Calculated properties

- zinc-blende AlN(110) surface, 12.4 Å thick layer: PBE0@PBE ionization energy 7.01 eV; vs experiment: AlN (P63mc): ionisation energy = 9.5 eV (air-exposed epitaxial film, unchanged after sputter and anneal, synchrotron ARUPS)
- InGa2P2As(010) surface (space group Cm), 6.0 Å thick layer: vdW-DF ionization energy 5.28 eV
- Sn2SSe (space group Pmn21), (100) surface, 6.2 Å film: DFT-PBEsol ionization energy 4.95 eV
- rutile GeO2(001) surface (space group P42/mnm), 5.8 Å thick layer: DFT-PBEsol ionization energy 8.20 eV
- InAlAsSb(11-20) surface (space group R3m), 8.7 Å thick layer: DFT-PBE ionization energy 4.89 eV
- PbSnTe2(110) surface (space group P4/mmm), 13.0 Å thick layer: HSE06@PBE ionization energy 4.41 eV
- Ba2InBi(110) surface (space group Amm2), 7.2 Å thick layer: revPBE ionization energy 2.63 eV
- Ge2Si3(001) surface (space group C2/m), 16.0 Å film with H-terminated surfaces: PBE0@PBE ionization energy 5.34 eV
- hexagonal-diamond Ge (space group P63/mmc), (10-10) surface, 6.9 Å film, hydrogen-capped: DFT-PBE ionization energy 3.96 eV
- HAlO2(001) surface (space group Pa-3), 11.9 Å thick layer: DFT-PBE ionization energy 6.96 eV
- Pb4TeSe3, isolated sheet: rev-vdW-DF2 (remark: doubtful) ionization energy 4.45 eV
- Al2O3(11-20) surface (space group R3m), 9.1 Å thick layer: HSE06@PBE ionization energy 8.04 eV
- MgSiN2(11-20) surface (space group R-3m), 5.7 Å thick layer: DFT (LDA) ionization energy 4.97 eV
- Ga2Al2P3As (space group R3m), (11-20) surface, 9.8 Å film: DFT-PBE ionization energy 5.41 eV
- CdHgTe2(11-20) surface (space group R3m), 9.4 Å thick layer: DFT (LDA) ionization energy 5.34 eV
- CsCNS(100) surface (space group Pnma), 4.0 Å thick layer: HSE06@PBE ionization energy 6.57 eV